* Sr2NiPtIn4 (space group #38): DFT-r2SCAN electrons per atom (filled shells, In 5p) 2.4, band centre from the Fermi level (filled shells, In 5p) -2.64 eV
* Cu6Au2Zn (space group C2/m): DFT-r2SCAN absorption of a small sphere in water (400 to 700 nm) 23 μm²/μm³, absorption of a small sphere in water (700 to 1350 nm) 2.2 μm²/μm³
* ScHfCoCu (space group F-43m): DFT-r2SCAN log moment slope with log volume 1.82, hydrostatic bulk modulus 121 GPa
* ScCoZn11 (space group #12): DFT-r2SCAN field gradient Vzz (Sc) -1.69 ×10²¹ V/m², field gradient's asymmetry (Sc) 0.09, quadrupole coupling size (Sc) 9.01 MHz, highest NQR line (Sc) 1.93 MHz, field gradient Vzz (Co) 2.15 ×10²¹ V/m², field gradient's asymmetry (Co) 0.67
* HfRu6Ga5 (space group Cmmm): DFT-r2SCAN formation energy -0.46 eV/atom
* BaZn2SnGe (space group I4mm): DFT-r2SCAN unscreened plasma energy of free electrons 3.44 eV, least unscreened plasma energy over polarisations 2.66 eV, lowest plasmon 12.12 eV, sunlight absorbed by an opaque piece 45 %, daylight through a 10 nm film 19 %, width of hyperbolic range 0.00 eV
* MoOBr3 (space group P21/c): r2SCAN+U+rVV10 nearest neighbours (Mo–O) 1.72 Å, nearest neighbours (Mo–Br) 2.44 Å
* LaTeI (space group #59): r2SCAN+rVV10 formation energy -1.76 eV/atom
* C7H7ClCuN (space group #14): r2SCAN+rVV10 mean Bader basin volume (N) 13.7 Å³, mean Bader basin volume (H) 6.6 Å³, mean Bader basin volume (Cu) 12.9 Å³, mean Bader basin volume (C) 10.5 Å³, mean Bader basin volume (Cl) 30.6 Å³
* NaBaTaS4 (space group P21/c): r2SCAN+rVV10 formation energy -1.65 eV/atom
* Cu7Ag3 (space group #123): DFT-r2SCAN permittivity at 633 nm (ε1) -14, permittivity at 633 nm (ε2) 6.1
* ScNiIn (space group #189): DFT-r2SCAN electrons per atom (filled shells, Sc 3d) 1.9, band centre from the Fermi level (filled shells, Sc 3d) -1.75 eV, electrons per atom (filled shells, Ni 3d) 8.9, band centre from the Fermi level (filled shells, Ni 3d) -1.69 eV, electrons per atom (filled shells, In 5s) 1.2, band centre from the Fermi level (filled shells, In 5s) -6.00 eV
* Ti2VB2 (space group #127): DFT-r2SCAN shear modulus 161 GPa, Young's modulus 378 GPa, Poisson ratio 0.18, density 4.96 g/cm³, hydrostatic bulk modulus 195 GPa, universal anisotropy index 0.11
* C6H4KNO3 (space group #14): r2SCAN+rVV10 electron mass within layers 16 m_e, electron density of states mass 10 m_e, effective density of conduction states at 300 K 8.5e+20 per cm³, distance to the next conduction band 0.00 eV, hole mass 17 m_e, hole mass within layers 15 m_e
* Li4Mo5O17 (space group #2): DFT-r2SCAN energy above hull 2 meV/atom, cohesive energy 5.39 eV/atom, density 4.16 g/cm³
* HfCuIn2 (space group #123): DFT-r2SCAN elastic constant (C11) 165 GPa, elastic constant (C12) 76.5 GPa, elastic constant (C13) 74.0 GPa, elastic constant (C33) 174 GPa, elastic constant (C44) 66.5 GPa, elastic constant (C66) 61.9 GPa